Simulation summary

When a surface O atom (bonded to Ge, and to W of the adsorbate; level with the adsorbate-free surface's top heavy atom) beside the adsorbed product of the step O-H* + WF6 → O-WF5* + HF on Ge(100)(2×1) with 0.5 ML OH and 0.5 ML H paired on each dimer, with OH confined to one side of the row (adsorbate coverage of 0.78 per nm²) is calculated with r²SCAN+rVV10 (remark: the product may have lower forms), the bond length O-Ge is 1.85 Å and the bond length O-W (to the adsorbate) is 1.80 Å.